Simulation summary

[r²SCAN] LiSnSb (F-43m): formation energy = -0.21 eV atom⁻¹
[r²SCAN] TlHCO2 (Cmcm): formation energy = -0.86 eV atom⁻¹